MgLaAuP₂ (P3m1) / PET-OMAD-S (machine-learned potential) / average volume per atom: 21.0 A^3/atom
RbTlSn₂Cl₆ (R3) / mTASK / hole effective mass (harmonic mean over directions): 0.505 m_e
cobalt cyanamide (P6₃/mmc) / PBEsol / density of states within about 0.2 eV of the Fermi energy: 0.358 states/eV per atom
CaAgSeCl (R-3m), -1.5% biaxial strain in the (0001) plane / r²SCAN+D3(BJ) / average volume per atom: 24.0 A^3/atom
La₂PtAu (Amm2) / PET-MAD-S 1.6 (machine-learned potential) / lowest zone-center optical phonon frequency (negative if imaginary): 58.09 cm⁻¹
ordered In₀.₅Al₀.₅Se (C2/c) / r2SCAN / transverse sound velocity vt of the polycrystalline aggregate: 1.582 km/s / elastic Debye temperature θD: 173.8 K
Na₃Ag₂F₄Br (Cm) / optB86b-vdW / calculated bandgap: 1.57 eV
Lu₃HfPd₄ (Cm) / r²SCAN+SOC / density of states within about 0.2 eV of the Fermi energy: 0.537 states/eV per atom
lithium niobite (LiNbO₂), -3% strain along the [112̄0] axis, no transverse cell relaxation / r²SCAN+D3(BJ)-ATM (remark: without LO-TO splitting) / highest-frequency Γ mode without LO–TO splitting: 743 cm⁻¹
ScTi (P6̄m2), superlattice with 1/1 periodicity / SevenNet-l3i5 (machine-learned potential) / formation energy: 0.09 eV atom⁻¹
Co₃AgC (Pm3̄m) / PBEsol / lowest zone-center optical phonon frequency (negative if imaginary): 99.81 cm⁻¹
La₂Cu₂Sn (Immm) / PBEsol / K0: 73 GPa